First-principles data

CsCl-type IrAl, -1.5% [001] uniaxial strain by revTPSS → electronic density of states near the Fermi level (within about 0.2 eV) 0.305 states/eV per atom, average band velocity magnitude at E_F 3.372 10⁵ m/s, E_strained − E_unstrained 3.223 meV/atom, uniaxial stress σ (positive in tension) -4.838 GPa
Mg2In in P-62m by DFT-PBEsol (remark: doubtful) → electronic density of states near the Fermi level (within about 0.2 eV) 0.342 states/eV per atom